compound & symmetry & system & functional & remark & γ$_{surf}$ [J m⁻²] & experimental value \\
\hline
beta-trigermanium tetranitride & P6$_3$/m & (0001)-oriented surface, 6.2 Å thick & PET-OMat-S (machine-learned potential) & - & 1.88 & - \\
tetragonal ordered PbTe$_{0.5}$S$_{0.5}$ & P4/mmm & (110)-oriented surface, 6.3 Å thick & r²SCAN & doubtful: it includes the strain energy of another functional's geometry & 0.10 & - \\
fcc cobalt metal & - & (001)-oriented surface, 12.1 Å thick & SevenNet-l3i5 (machine-learned potential) & - & 2.12 & Co (Fm-3m): mean surface energy 2.282 J/m² (high temperature, near melting point) \\
alpha-quartz SiO2 & P3221 & (0001) surface, 5.4 Å film & PBEsol+D3 & doubtful: it includes the strain energy of another functional's geometry & 2.43 & SiO2 (quartz, P3121): mean surface energy 0.78 J/m² (powder) \\